crystal	system	functional	remark	¹¹⁵In quadrupolar coupling constant C_Q [MHz]
a-In-Ga-O (cation ratio In:Ga = 2:1)	In atom (bonded to 6 O at 2.08 to 2.30 Å), defect-free, melt-quenched sample 2	r²SCAN with semicore states	such values missed their lab check, which had only other elements; a learned potential made the glass; the sign means little, as η is near 1	-157